Calculated properties

Compound; Space group; Case; Functional; Result; observed
Sc8Ti10N21; Cm; double counting: fixed, bands: r2scan, kelvin: 600; r2SCAN+DMFT at 600 K with a fixed double counting, paramagnetic; "Eg (DMFT, paramagnetic) 0.0 eV; DMFT mass enhancement 1.07; Sommerfeld constant per formula unit calculated within DMFT 8.5 mJ/(mol K²); largest screened local moment along one axis from paramagnetic DMFT 0.05 μ_B; max. local √⟨m_z²⟩ (DMFT) 1.35 μ_B"; -
trigonal Be17P7N3S2; P321; -; r2SCAN; theoretical bandgap energy 1.2 eV; -
K3DyF6; P-62m; -; r2SCAN; average volume per atom 24 A^3/atom; -
IrTeF7; P21/m; -; r2SCAN+rVV10; "ρ 5.21 g cm⁻³; energy relative to competing phases 82 meV per atom; energy of cohesion 3.69 eV per atom"; -
monoclinic InAg2Ge; P21/m; -; PET-MAD, harmonic, on a structure that the potential relaxed and DFT didn't; "wavenumber of the lowest-lying q = 0 optical phonon computed with an ML potential (negative for an unstable mode) 9 cm⁻¹; ω_max(Γ) (MLIP, no LO-TO splitting) 288 cm⁻¹; minimum phonon frequency over cell-doubling q-points with a machine-learned interatomic potential (negative values denote imaginary frequencies) 4 cm⁻¹; most negative phonon frequency (MLIP, 0 if no imaginary modes) 0 cm⁻¹; highest phonon wavenumber calculated with a machine-learning force field 288 cm⁻¹; mean phonon frequency ⟨ω⟩ (MLIP) 115 cm⁻¹"; -
orthorhombic HfCaGe2; Pnma; -; r2SCAN; net magnetization 0.0 μ_B/atom; -
rhombohedral RhFeO3; R3m; -; r2SCAN+U; "net magnetization μ₀M with unconstrained spin directions 0.00 T; net moment per magnetic atom from an unconstrained noncollinear calculation 0.00 μ_B"; -
Y2IrSe5; Cm; -; r2SCAN+rVV10; "ρ 6.29 g cm⁻³; energy relative to competing phases 59 meV per atom; energy of cohesion 5.19 eV per atom; electronic density of states at the Fermi level N(EF) 0.06 per eV per atom"; -
rhombohedral MnLiF3 (01-15) surface; R3c; -; r2SCAN+U; γ_surf 0.7 J m⁻²; -
orthorhombic CoLi2O2; Ibca; element: Li; r2SCAN+U; theoretical energy gap Eg of the framework with all Li atoms removed 1.66 eV; -
monoclinic Pt2K4Rb5C4I5; C2; -; a photovoltaic cell's simulation (drift-diffusion, with HSE06's gap and AMSET on r2SCAN's bands); "power conversion efficiency (PCE) under sunlight 14.2 %; fill factor under solar illumination 74 %; short-circuit current density Jsc normalized to solar irradiance 304 mA/W; Voc under sunlight 0.63 V"; -
monoclinic Al2MnCaO6; C2/m; -; r2SCAN+U+rVV10; theoretical bandgap energy 3.3 eV; -
orthorhombic Hf2CoO5; Cmcm; -; r2SCAN+U; average volume per atom 13 A^3/atom; -
kotulskite (palladium monotelluride); -; -; the RPA on formation and cohesion (on r2SCAN's orbitals); "RPA energy of formation ΔEf -0.34 eV per atom; E_coh (RPA) 3.24 eV per atom"; formation enthalpy = -9 kcal/mol, or -0.195 eV/atom (298 K), cohesive energy = 626 kJ/mol, or 3.24 eV per atom (heats of formation)
triclinic GeRu2O5; P-1; -; r2SCAN; formation energy per atom -1.2 eV per atom; -
hexagonal Co3MnTa2; P63/mmc; -; r2SCAN+rVV10; "ρ 12.81 g cm⁻³; energy relative to competing phases 124 meV per atom; energy of cohesion 5.99 eV per atom; electronic density of states at the Fermi level N(EF) 1.16 per eV per atom"; -